crystal & symmetry & method & result \\
\hline
Ba3Rh2O9 & R-3c & r2SCAN shifted to the HSE06 gap & calculated blueshift of the absorption onset from the bandgap 0.02 eV; threshold energy for direct absorption of 10 per micrometer 2.28 eV; direct absorption coefficient at 589 nm 0.00 per μm; ideal PCE at 0.5 μm absorber thickness (direct transitions only) 18.6 % \\
PtAuZn$_{2}$ & Pmm2 & r2SCAN & average interband ε₂ between 800 and 2500 nm 27 \\
PrMg$_{12}$ & I4/mmm & r2SCAN & average Pr Bader charge 1.11 e; average Mg Bader charge 0.61 e \\
ZrRh2In2 & P-3m1 & r2SCAN & zirconium 4d occupation number per atom 2.8; mean energy of the filled zirconium 4d states measured from the Fermi level -2.61 eV; rhodium 4d occupation number per atom 8.4; mean energy of the filled rhodium 4d states measured from the Fermi level -2.50 eV; indium 5s occupation number per atom 1.1; mean energy of the filled indium 5s states measured from the Fermi level -6.06 eV \\
Ba$_{2}$Pd$_{2}$GaAl & Ibam & r2SCAN+rVV10 & V$_{zz}$ at the Al nucleus -1.16 ×10²¹ V/m²; electric field gradient asymmetry η at the aluminum nucleus 0.67; magnitude of C$_{Q}$(Al) 4.12 MHz; highest Al NQR frequency 1.15 MHz \\
Ba2AgAl3 & Cm & r2SCAN & mean atomic volume 29 Å^3/atom \\
OsSi$_{2}$ & C2/m & r2SCAN & smallest silicon–silicon separation d$_{min}$ 2.28 Å; shortest Os–Si distance 2.44 Å \\
YCu$_{3}$Ga$_{2}$ & Cmmm & r2SCAN & R(450 nm) 45 %; R(550 nm) 54 %; R(633 nm) 52 %; R(650 nm) 52 % \\